Formula  Space group  Theory  Real part of the dielectric constant at a wavelength of 633 nm  Imaginary part of the relative permittivity at 633 nm
CaScSn2  Amm2  r²SCAN  9.1  14
IrPd2Pt9  P4/mmm  r²SCAN  -25  23
NiPd4Cu5  P4/mmm  r²SCAN  -9.8  19
ScMoN2  R-3m  r²SCAN  1.4  11
SrIrZnSn  R3m  r²SCAN  -8.6  11
La4AsP3  Cmmm  r2SCAN+rVV10  8.2  8.3
Y2Pt4AlSi3  P-4m2  r²SCAN  -4.6  11
Y3Rh2Ir7  R-3m  r²SCAN  -7.9  30
Ti3BBi  P6_3/mmc  r²SCAN  0.55  15
Sc2Ga2Al3  C2/m  r²SCAN  1.3  22
Sr2Ca2Ni3C5  C2/m  r²SCAN  4.3  8.5
Ba2CeFeO6  Fm-3m  r2SCAN+U  4.8  0.57
Sr2PdAu4Sn3  P-4m2  r²SCAN  -4.9  16
TaNb2Pd  Cmmm  r²SCAN  -10  30
La2Ir4InSn3  P-4m2  r²SCAN  2.1  17
La4B2N5  C2/m  r²SCAN  7.0  3.0